DFT results

Task: estimate the r2SCAN result for NpTlO3 in Pm-3m.
Answer: site magnetic moment (max.) 1.84 μB and μ0M 0.00 T